Computed values

HSE06 hybrid DFT run on orthorhombic Ba₂WO₅ (space group Pnma, no. 62), +0.5% (001) biaxial strain finished: longest center-to-vertex distance in the Ba coordination polyhedron = 3.033 Å, strain perpendicular to the (001) plane = -0.354 %